| Formula | Symmetry | System | Method | Remark | ¹⁷⁷Hf isotropic hyperfine parameter a_iso [MHz] | Axial part (A∥ − A_iso)/2 of the ¹⁷⁷Hf hyperfine tensor [MHz] |
|---|---|---|---|---|---|---|
| monoclinic HfO2 | P2_1/c | La–F defect pair (La_Hf–F_O), charge +1, spin 1/2, on the O site with 3 Hf at a mean 2.08 Å, about C1 symmetry, nucleus: Hf with 7 O at 2.01 to 2.32 Å, 2.11 Å from the atom with the most spin | PBEsol on HSE06 geometries | the isotropic part lacks core polarization | -15.6 | 1.45 |